We ran HSE06 on the Ag₈Sb (100) surface (space group I4/mmm, No. 139) (slab thickness = 17.4 Å) and found that its workfunction is 3.9 eV.
We ran PBEsol+SOC on the InZn₂Au₂ (100) surface (space group P4/mbm, No. 127) (slab thickness = 3.9 Å) and found that its DOS within ~0.2 eV of E_F is 0.384 states/eV per atom.
We ran r2SCAN on the (110) surface of CaCuBi (space group F-43m) (4.7 Å film) and found that its E_vac − E_CBM is 2.8 eV.
When Ru₆WTa₅ (space group Immm, No. 71) is calculated with HSE06, the theoretical electronic band gap is 0.0 eV.
When ordered Sn₀.₇₅Si₀.₂₅O₂ (space group P2/m, No. 10) is calculated with r2SCAN, the volume is 11 Å³/atom.
We ran PBEsol on Zr₂SiGeO₈ (space group I4̄m2, No. 119) and found that its orientationally averaged effective hole mass (harmonic average) is 2.721 m0, its shear modulus (VRH average) is 92.15 GPa, its VRH-averaged elastic modulus E is 241.5 GPa, its elastic stiffness constant C11 is 377.2 GPa, its elastic stiffness constant C12 is 76.14 GPa and its elastic stiffness constant C13 is 145.6 GPa.
We ran BEEF-vdW on WMoRb₂Br₁₂ (space group R3̄m, No. 166) and found that its net magnetic moment μ is 0.1 μ_B/atom.
We ran MACE-MPA-0 (machine-learned potential) on CrW₅ (space group C2/m, No. 12) and found that its frequency of the lowest Γ-point optical mode (negative values denote imaginary frequencies) is 123.9 1/cm.